Computed values

monoclinic CoIrPt4Al8 (C2/m, no. 12) (-0.8% biaxial strain in the (010) plane) was studied in r²SCAN, where its electronic DOS in a window of about ±0.4 eV centered on the Fermi energy equals 0.170 states/eV per atom, its E_strain equals 2.039 meV atom⁻¹ and its average in-plane normal stress (+ tensile, − compressive) equals -2.781 GPa.

Within BEEF-vdW, orthorhombic Lu6ZnAl5 (Cmmm, no. 65) is found to have an electronic DOS in a window of about ±0.4 eV centered on the Fermi energy of 0.473 states/eV per atom.

Within r²SCAN, rhombohedral Ge7Si6C3 (R3m, no. 160) (at 3 GPa) is found to have an electronic DOS in a window of about ±0.4 eV centered on the Fermi energy of 0.112 states/eV per atom.

Within LAK, orthorhombic Mo2C (Pbcn, no. 60) (+1.5% biaxial strain in the (100) plane) is found to have an electronic DOS in a window of about ±0.4 eV centered on the Fermi energy of 0.528 states/eV per atom.

Within BEEF-vdW, paramontroseite VO2 (Pnma) (+2% uniaxial strain along [001], other dimensions held) is found to have an electronic DOS in a window of about ±0.4 eV centered on the Fermi energy of 0.515 states/eV per atom, a spin polarization P close to the Fermi level of 96.25 % and a largest local magnetic moment (spin contribution) of 1.054 Bohr magnetons.

monoclinic Sr2Mg2SiGe (P21/m, no. 11) was studied in LDA, where its electronic DOS in a window of about ±0.4 eV centered on the Fermi energy equals 0.182 states/eV per atom.

Within BLYP, orthorhombic BaFePtP2 (F222, no. 22) is found to have an electronic DOS in a window of about ±0.4 eV centered on the Fermi energy of 0.626 states/eV per atom and a largest local magnetic moment (spin contribution) of 1.752 Bohr magnetons.

Within vdW-DF-C09, trigonal In5AlP5Bi (P3m1, no. 156) is found to have an electronic DOS in a window of about ±0.4 eV centered on the Fermi energy of 0.142 states/eV per atom.

trigonal HfZr3Ti3Tl (P3m1, no. 156) was studied in r²SCAN, where its electronic DOS in a window of about ±0.4 eV centered on the Fermi energy equals 1.053 states/eV per atom.

monoclinic LaY5As6 (C2/m, no. 12) (-2% biaxial strain in the (010) plane) was studied in PBEsol, where its electronic DOS in a window of about ±0.4 eV centered on the Fermi energy equals 0.145 states/eV per atom, its E_strain equals 10.14 meV atom⁻¹ and its average in-plane normal stress (+ tensile, − compressive) equals -3.422 GPa.

Al3B3Sb4As2 (P3m1) (-2.4% biaxial strain in the (0001) plane) was studied in PBEsol, where its electronic DOS in a window of about ±0.4 eV centered on the Fermi energy equals 0.183 states/eV per atom, its E_strain equals 7.513 meV atom⁻¹ and its average in-plane normal stress (+ tensile, − compressive) equals -2.767 GPa.

monoclinic Nb2V2Pt (Cm, no. 8) was studied in TASK, where its electronic DOS in a window of about ±0.4 eV centered on the Fermi energy equals 1.025 states/eV per atom.